Calculated properties

- Sr2MgN2 (P2_1/m): HSE06 hybrid DFT theoretical band gap 0.64 eV
- CaScAl3O7 (P2_1/c): derived from a search for surface states (r²SCAN) (remark: may differ on a face or cut of like energy) share of the crystal's semilocal gap that the face keeps 99 %
- L10 FePt (P4/mmm), (201) surface: r2SCAN meta-GGA work function 4.55 eV
- K2MgCl4 (Fd-3m): r²SCAN+rVV10 volume 29.6 Å³/atom
- MgAl2S4 (P4_122): r²SCAN+rVV10 binding energy of a hydrogen-like donor 70.6 meV, orbital radius of a hydrogen-like donor 9.9 Å, static permittivity that screens a point charge 10.3
- CuMnS2 (Cm): r2SCAN meta-GGA energy of formation -0.71 eV/atom
- Sr2CoGeO6 (113) (P4/mmm): r2SCAN meta-GGA work function 5.43 eV
- BiCu15CdZn8Ge7S32 (P-4): r2SCAN meta-GGA density 4.53 g/cm³, energy above competing phases 27 meV/atom, cohesive energy 3.60 eV/atom
- NiO(OH)2 (P2_12_12_1): r²SCAN+U volume 8.2 Å³/atom
- AgPd7O12 (100) (P2/m): RPBE adsorption energy of OH by RPBE 0.98 eV, adsorption energy of OOH by RPBE 4.02 eV, adsorption energy of OH less that of OOH by RPBE -3.03 eV
- Cs6Cu12ScTi2Mo2ReTe8Se12S4 (100) (C2): r2SCAN meta-GGA surface energy 0.28 J/m2
- NaZr2O2 (R-3m): r2SCAN meta-GGA net moment 0.00 μB/atom